Task: estimate the r2SCAN+rVV10 result for the (001) face of In₂CuAsTe₂ (I4̄m2, tetragonal).
Answer: E_surf 0.41 J m-2

Task: estimate the r2SCAN result for NbGe (Immm, orthorhombic).
Answer: magnetization M 0.00 μB per atom

Task: estimate the a calculation of effective masses (r2SCAN on HSE06's structure, without spin-orbit coupling) result for wurtzite-derived cadmium germanium nitride.
Answer: energy of the lowest opposite-spin conduction state above the conduction band minimum 0.00 eV, CB to CB+1 separation ΔE at the CBM k-point 3.03 eV, minimum splitting between the top two valence bands near the VBM 0.00 eV, hole effective mass in the lightest direction 0.80 mₑ, highest hole effective mass in any crystal direction 3.91 mₑ and absolute VBM offset between spin channels 0.00 eV

Task: estimate the the RPA on the rivals' mixture (on r2SCAN's orbitals) result for MoTaN (P4/nmm, tetragonal).
Answer: E_RPA(compound) − E_RPA(competing phases) 7 meV atom⁻¹

Task: estimate the derived from HSE06, and from the study of doping limits (r2SCAN, against HSE06's band edges) result for Sr3Ga2N4 (C2/c).
Answer: separation of the n-type and p-type Fermi-level pinning energies 1.63 eV

Task: estimate the r2SCAN+rVV10 result for the (010) face of Al₄GaSb₅ (Imm2, orthorhombic).
Answer: electron affinity χ from a semilocal functional 3.68 eV and IE (semilocal DFT) 4.96 eV

Q: What does an estimate of Ce³⁺'s light (r2SCAN+U ΔSCF and a learned potential's force constants, scaled to measurement) give for Lu3Al5O12 (Ia-3d)?
A: The estimated Ce³⁺ 5d→4f emission energy is 2.54 eV.

Q: What does r2SCAN give for Li₄OBr₂ (I4/mmm, tetragonal)?
A: The shear modulus is 24 GPa and the E is 58 GPa.

Task: estimate the r2SCAN result for AgZn2BO4 (I-42m).
Answer: magnetization M 0.00 μB per atom

Q: What does r2SCAN give for the (111) face of Zr₆Hf₃O (Cmc2₁, orthorhombic)?
A: The E_surf is 1.95 J m-2.

Task: estimate the a hydrogen-like model (on r2SCAN+rVV10's band mass) result for the point defect Agᵢ in Zn₂HgMgSe₄ (I4̄2m, tetragonal) (remark: a hydrogen-like estimate).
Answer: depth of the donor charge transition level from the CBM 0.02 eV and trap depth of the deepest defect level, relative to the nearest band edge 0.02 eV

Q: What does G0W0 with spin-orbit coupling give for Cd₂Ge₂SbP₃ (C2, monoclinic)?
A: The calculated band-gap energy is 1.03 eV.

Q: What does rev-vdW-DF2 give for NbTe₃ (Cmcm, orthorhombic)?
A: The density ρ is 7.47 g/cm3, the decomposition energy ΔEd (compound minus competing phases) is 2 meV atom⁻¹ and the electronic DOS g(EF) is 0.48 per eV per atom.

Q: What does r2SCAN+rVV10 give for the (001) face of RuLaGe (P4/nmm, tetragonal)?
A: The WF is 2.37 eV.

Q: What does r2SCAN give for CaPb3Te4 (R-3m)?
A: The formation enthalpy is -0.85 eV/atom.

Q: What does band alignment (HSE06, as a correction to r2SCAN) give for the (101̄) face of calcium metagermanate (CaGeO₃) (C2/c, monoclinic)?
A: The E_CBM − E_CBM(GaN) at the HSE06 level is -0.27 eV, the valence-band discontinuity ΔEv seen by holes from GaN (HSE06 hybrid functional) is 2.22 eV and the minimum carrier injection barrier from GaN at the lowest-energy surface in HSE06 is -0.27 eV.

Q: What does r2SCAN+rVV10 give for the (102̄) face of Sn₂Ra₃S₇ (P2₁/c, monoclinic)?
A: The E_surf is 0.55 J m-2.

Task: estimate the r2SCAN result for the (101) face of BaSe₂S (P2₁, monoclinic).
Answer: E_surf 0.37 J m-2

Task: estimate the r2SCAN, with faces that a learned potential relaxed and DFT didn't result for Zr₄GeC₂ (Cmcm, orthorhombic).
Answer: 5 nm particle formation energy from slabs optimized with a machine learning potential rather than DFT -0.614 eV/atom

Task: estimate the r2SCAN result for Co₂FeEr₂ (Cmce, orthorhombic) (remark: 4f moments left out).
Answer: largest atomic magnetic moment 2.51 μB, magnetisation μ0M 0.00 T, absolute value of the spin polarization at EF 0.00 % and energy of the lowest non-ferromagnetic order relative to the ferromagnetic state -32 meV per magnetic atom

Q: What does r2SCAN give for BaGa2SiSe6 (P1)?
A: The density ρ is 4.80 g/cm3, the decomposition energy ΔEd (compound minus competing phases) is 2 meV atom⁻¹ and the cohesive energy Ec is 3.81 eV/atom.
Measurements on BaGa2SiSe6 (trigonal, R3) find a density of 4.984 g/cm³ (X-ray density).

Q: What does HSE06 give for Ag₂KSbS₄ (I4̄2m, tetragonal)?
A: The calculated band-gap energy is 1.27 eV.

Task: estimate the r2SCAN result for an isolated As solute atom in Hf₂BN (Cmcm, orthorhombic).
Answer: solution energy of As on the N site 0.60 eV, E_sol(As_N) at the solubility limit 3.00 eV and As_N defect relaxation volume ΔV_rel 17.1 Å^3

Q: What does vdW-DF3-opt2 give for CaSn2P2 (R-3m)?
A: The calculated band-gap energy is 0.00 eV.